Q: What does r2SCAN, against HSE06's band edges give for Cu at an interstitial site (Cu_i) in rutile-type silica?
A: The defect's donor level, below the conduction-band bottom is 1.53 eV, the defect's acceptor level, above the valence-band top is 6.61 eV and the defect's deepest level, from the nearer band edge is 2.41 eV.

Task: estimate the DFT (r2SCAN) result for Y3Pt4Ge6 (P21/m).
Answer: net magnetic moment 0.00 μB per atom

Q: What does r2SCAN+rVV10 give for HgZn3Si21P3 (P-3m1)?
A: The density is 3.16 g/cm³, the energy above competing phases is 35 meV/atom and the cohesive energy is 4.25 eV/atom.

Q: What does r2SCAN+rVV10 give for Ba2RhZn (P63/mmc) (remark: the magnetic order is undecided)?
A: The largest atomic moment is 0.04 μB, the magnetisation is 0.05 T and the size of the spin polarisation at Fermi level is 12 %.

Q: What does r2SCAN+rVV10 give for the (001) surface of HfZrO4 (P-4m2)?
A: The surface energy is 1.69 J/m².

Q: What does a learned potential, on slabs that it relaxed and DFT didn't give for Fe6GeTe3 (P63/m)?
A: The mean surface energy of the equilibrium shape, from slabs that a learned potential relaxed and DFT didn't is 0.67 J/m², the share of the equilibrium shape on its main form of face, from slabs that a learned potential relaxed and DFT didn't is 64 %, the flatness of the equilibrium shape, from slabs that a learned potential relaxed and DFT didn't is 1, the elongation of the equilibrium shape, from slabs that a learned potential relaxed and DFT didn't is 1.67 and the sphericity of the equilibrium shape, from slabs that a learned potential relaxed and DFT didn't is 0.90.

Q: What does DFT (r2SCAN) give for SrOsSi2 (Cmcm)?
A: The density is 6.80 g/cm³, the energy above competing phases is 109 meV/atom, the cohesive energy is 5.23 eV/atom and the states at Fermi level is 0.34 per eV per atom.

Q: What does r2SCAN+rVV10 give for HgBe7Te8 (Pm)?
A: The calculated band gap is 1.24 eV.

Task: estimate the DFT (r2SCAN) result for Th2PO2 (P-3m1).
Answer: net magnetic moment 0.15 μB per atom

Q: What does HSE06 with spin-orbit coupling give for Bi2SeS2 (R-3m)?
A: The excess of the least direct gap over the band gap by HSE06 with spin-orbit coupling is 0.00 eV and the narrowing of HSE06's band gap by spin-orbit coupling is 0.73 eV.

Q: What does DFT (r2SCAN) give for ZrFe2Si2 (I4/mmm)?
A: The formation energy is -0.56 eV per atom.

Task: estimate the DFT (r2SCAN) result for K4Li2CaSiAs4 (I-42m).
Answer: density 2.83 g/cm³, energy above competing phases 36 meV/atom and cohesive energy 2.80 eV/atom

Task: estimate the r2SCAN+rVV10 result for TaSiAs (P4/nmm).
Answer: density 9.84 g/cm³, energy above competing phases -50 meV/atom, cohesive energy 5.98 eV/atom and states at Fermi level 0.24 per eV per atom

Q: What does r2SCAN+rVV10 give for CuNi2GeTe8 (P-3m1)?
A: The bulk modulus is 58 GPa.

Q: What does r2SCAN+rVV10 give for the (001) Ag2Ga2Te3S surface (C2)?
A: The surface energy is 0.46 J/m².

Task: estimate the r2SCAN+rVV10 result for Bi2CdGeS6 (Pmn21).
Answer: density 5.38 g/cm³, energy above competing phases 33 meV/atom and cohesive energy 3.37 eV/atom